Computed values

LAK on r2SCAN geometries predicts that a Ga atom (bonded to 5 O at 1.93 to 1.97 Å) in InGaZnO<sub>4</sub> in the amorphous state (no defects, quench #4) (remark: such values missed their lab check; a learned potential made the glass) has a ⁷¹Ga C_Q of 16.7 MHz.
LAK on r2SCAN geometries gives a Ga atom (bonded to 5 O; 3.34 Å from the defect) at an O vacancy holding one H (charge +1; as H on metal; the missing O was bonded to 3 Ga; nearest metals Ga at 1.7 Å, Ga at 1.9 Å, Ga at 2.1 Å, Ga at 3.3 Å and Ga at 3.4 Å) in Ga<sub>2</sub>O<sub>3</sub> in the amorphous state (remark: such values missed their lab check; a learned potential made the glass) a ⁷¹Ga C_Q of 13.4 MHz.
r2SCAN with semicore states predicts that a Ga atom (bonded to 4 O at 1.82 to 1.85 Å) (the higher in coupling of 2 such) in amorphous In-Ga-O with In:Ga = 1:5 (no defects, quench #2) (remark: such values missed their lab check; a learned potential made the glass) has a ⁷¹Ga C_Q of -10.6 MHz.